First-principles data

According to transition-state theory on ωB97M-V//r2SCAN+rVV10, the reaction O-H* + Si(nBu)(OH)3 → O-Si(nBu)(OH)2* + H2O (Si(nBu)(OH)3 = butyltrihydroxysilane) on methylated a-SiO<sub>2</sub> (SiOCH model) with 2.8 Si-CH<sub>3</sub> and 1.4 OH per nm² (A = 1.45 nm², P = 10 Pa) (remark: r2SCAN+rVV10 missed its lab check on sticking probabilities; one patch of a glass that a learned potential made; the slab may have a lower form) has a log10 of the net rate per site in s⁻¹, ignoring competing reactions (150 °C) of -7.9, a log10 of the net rate per site in s⁻¹, ignoring competing reactions (250 °C) of -7.2, a log10 of the net rate per site in s⁻¹, ignoring competing reactions (350 °C) of -6.7 and a log10 of the net rate per site in s⁻¹, ignoring competing reactions (450 °C) of -6.3.
At the transition-state theory on HSE06-D3(BJ)//r2SCAN+rVV10 level, the reaction O-H* + Ru(EtCp)(dmpd) → O-Ru(dmpd)* + EtCpH (Ru(EtCp)(dmpd) = (2,4-dimethylpentadienyl)(ethylcyclopentadienyl)ruthenium) on amorphous WO<sub>3</sub> with 4.1 × 10¹⁴ OH/cm² (model of W native oxide) (A = 1.46 nm², P = 10 Pa) (remark: r2SCAN+rVV10 missed its lab check on sticking probabilities; one patch of a glass that a learned potential made) shows a log10 of the net rate per site in s⁻¹, ignoring competing reactions (150 °C) of 0.2, a log10 of the net rate per site in s⁻¹, ignoring competing reactions (250 °C) of 0.5, a log10 of the net rate per site in s⁻¹, ignoring competing reactions (350 °C) of 0.3 and a log10 of the net rate per site in s⁻¹, ignoring competing reactions (450 °C) of 0.1.
According to transition-state theory on optB88-vdW//r2SCAN+rVV10, the reaction C5H10F3OSi* + H* → C5H11F3OSi at a full inhibitor layer of (dimethylamino)dimethyl(3,3,3-trifluoropropyl)silane (bound by SiMe2(C2H4CF3)(NMe2) + H* → SiC5H10F3* + C2H7N; 1.7 per nm²) on amorphous HfO2 with 6.7 OH per nm² (1.19 nm² cell) (remark: r2SCAN+rVV10 missed its lab check on layers' densities and losses; one patch of a glass that a learned potential made) has a log10 of the net rate per site in s⁻¹, ignoring competing reactions (150 °C) of -8.3, a log10 of the net rate per site in s⁻¹, ignoring competing reactions (250 °C) of -3.0, a log10 of the net rate per site in s⁻¹, ignoring competing reactions (350 °C) of 0.6 and a log10 of the net rate per site in s⁻¹, ignoring competing reactions (450 °C) of 3.1.
According to transition-state theory on rev-vdW-DF2//r2SCAN+rVV10, the reaction [C6H6N]* + InMe3 → Me* + [C6H6N]InMe2 (InMe3 = trimethylindium) at a full inhibitor layer of aniline (bound by aniline → C6H6N* + ½ H2; 4.5 per nm²) on bare TiN(100) (1.78 nm² cell, gas at 10 Pa) (remark: not checked against measurements; no saddle was found; the products lie above the transition state; with estimated vibrations) has a log10 of the net rate per site in s⁻¹, ignoring competing reactions (150 °C) of -16.1, a log10 of the net rate per site in s⁻¹, ignoring competing reactions (250 °C) of -12.0 and a log10 of the net rate per site in s⁻¹, ignoring competing reactions (350 °C) of -9.3.
At the transition-state theory on optB88-vdW//r2SCAN+rVV10 level, the reaction [C4H9S]* + Hf(MeCp)2Me(OMe) → Me* + [C4H9S]Hf(MeCp)2(OMe) (Hf(MeCp)2Me(OMe) = methoxo(methyl)bis(methylcyclopentadienyl)hafnium) at a full inhibitor layer of butanethiol (bound by BuSH → C4H9S* + ½ H2; 6.1 per nm²) on clean W(110) surface (A = 1.48 nm², P = 10 Pa) (remark: not checked against measurements; an inhibitor lifts off the surface, over an unknown barrier; from a constrained structure, not a true saddle; the final products' energy is unknown; with estimated vibrations) shows a log10 of the net rate per site in s⁻¹, ignoring competing reactions (150 °C) of -102.2, a log10 of the net rate per site in s⁻¹, ignoring competing reactions (250 °C) of -83.7 and a log10 of the net rate per site in s⁻¹, ignoring competing reactions (350 °C) of -71.1.
According to transition-state theory on optB88-vdW//r2SCAN+rVV10, the reaction Ru(EtCp)2 → C14H17Ru* + H* (by C-H scission; Ru(EtCp)2 = bis(ethylcyclopentadienyl)ruthenium) at a full inhibitor layer of (tert-butyl)(dimethylamino)dimethylsilane (bound by SiMe2(tBu)(NMe2) → SiC8H20N* + ½ H2; 1.9 per nm²), less one molecule per cell, on clean Ru(0001) surface (A = 1.57 nm², P = 10 Pa) (remark: not checked against measurements; an unconfirmed saddle; assumes that the H is carried off; the inhibitors move aside, over an unknown barrier; with estimated vibrations) has a log10 of the net rate per site in s⁻¹, ignoring competing reactions (150 °C) of 4.2, a log10 of the net rate per site in s⁻¹, ignoring competing reactions (250 °C) of 4.1 and a log10 of the net rate per site in s⁻¹, ignoring competing reactions (350 °C) of 4.1.
At the transition-state theory on optB88-vdW//r2SCAN+rVV10 level, the reaction Hf(OiPr)4 → C12H27HfO4* + H* (by C-H scission; Hf(OiPr)4 = tetraisopropoxohafnium) at a full inhibitor layer of acetic acid (bound by AcOH → C2H3O2* + ½ H2; 6.7 per nm²) on clean Cu(111) surface (A = 1.48 nm², P = 10 Pa) (remark: not checked against measurements; a product has no bond to the surface, and might desorb; assumes that the H is carried off; the inhibitors move aside, over an unknown barrier; with estimated vibrations) shows a log10 of the net rate per site in s⁻¹, ignoring competing reactions (150 °C) of -24.5, a log10 of the net rate per site in s⁻¹, ignoring competing reactions (250 °C) of -20.5 and a log10 of the net rate per site in s⁻¹, ignoring competing reactions (350 °C) of -17.8.
At the transition-state theory on optB88-vdW//r2SCAN+rVV10 level, the reaction O-H* + HfCl4 → O-HfCl3* + HCl at a full inhibitor layer of bis(dimethylamino)dimethylsilane (bound by SiMe2(NMe2)2 + H* → SiC4H12N* + C2H7N; 2.0 per nm²) on amorphous MoO<sub>3</sub> slab with a surface OH density of 4.1 per nm², modeling the native oxide on molybdenum (A = 1.46 nm², P = 10 Pa) (remark: not checked against measurements; from a constrained structure, not a true saddle; one patch of a glass that a learned potential made; the products lie above the transition state; the separated products may be too high; the top may be a constrained point on the way into the layer; with estimated vibrations) shows a log10 of the net rate per site in s⁻¹, ignoring competing reactions (150 °C) of 4.1, a log10 of the net rate per site in s⁻¹, ignoring competing reactions (250 °C) of 4.1 and a log10 of the net rate per site in s⁻¹, ignoring competing reactions (350 °C) of 4.0.